Simulation summary

## (101) face of α-cristobalite (SiO2) bearing 4.9 single silanol groups per square nanometer, reaction Ru(tmm)(CO)3 → Ru(tmm)(CO)2* + CO (Ru(tmm)(CO)3 = tricarbonyl(trimethylenemethane)ruthenium) at a full inhibitor layer of (dimethylamino)trimethylsilane (bound by SiMe3(NMe2) + H* → SiC3H9* + C2H7N; 2.5 per nm²), 1.63 nm² cell
r2SCAN+rVV10 results
reacting Ru-O distance at the transition state: 2.70 Å
reacting Ru-C distance at the transition state: 2.63 Å

## bare Cu(111), reaction RuO4 → RuO3* + O* at a full inhibitor layer of butyltrihydroxysilane (bound by Si(nBu)(OH)3 → SiC4H11O3* + ½ H2; 5.4 per nm²), less one molecule per cell,, 1.48 nm² cell
r2SCAN+rVV10 results
remark: the inhibitors move aside, over an unknown barrier; the reference layer relaxed to a lower form
reacting Ru-O distance at the transition state: 2.72 Å
reacting Ru-Cu distance at the transition state: 3.18 Å
reacting O-Cu distance at the transition state: 1.90 Å

## disordered RuO2 layer on Ru(0001), with 3.8 OH per nm² (a model of ruthenium's native oxide), reaction Ru(tmm)(CO)3 → Ru(tmm)(CO)2* + CO (Ru(tmm)(CO)3 = tricarbonyl(trimethylenemethane)ruthenium) at a full inhibitor layer of acetylacetone (enol) (bound by Hacac + OH* → C5H7O2* + H2O; 2.5 per nm²), less one molecule per cell,, 1.57 nm² cell
r2SCAN+rVV10 results
remark: a spectator ligand has slipped on or left its metal; an unconfirmed saddle; one patch of a glass that a learned potential made
reacting Ru-O distance at the transition state: 2.70 Å
reacting Ru-C distance at the transition state: 1.93 Å